the reaction Ru(Me-amd)2(CO)2* + H* → Ru(Me-amd)(CO)2* + HMe-amd* on Ru(0001) precovered with 10.1 H per nm² (1.59 nm² cell, HMe-amd: N,N'-dimethylacetamidine, Me-amd: N,N'-dimethylacetamidinate) was studied in harmonic transition-state theory on optB88-vdW//rev-vdW-DF2 (remark: the same calculation in rev-vdW-DF2 missed its lab check on clean surfaces' barriers; the search may have missed a lower arrangement of the layer; the barrier may be too low, as DFT didn't follow the whole path; DFT didn't follow the whole path; may be too fast, as any rise to the separated fragments isn't counted), where its common logarithm of the rate constant of the forward reaction in s⁻¹ per site, at 200 °C and unit coverages equals 3.7, its common logarithm of the rate constant of the forward reaction in s⁻¹ per site, at 300 °C and unit coverages equals 5.3 and its common logarithm of the rate constant of the forward reaction in s⁻¹ per site, at 400 °C and unit coverages equals 6.4.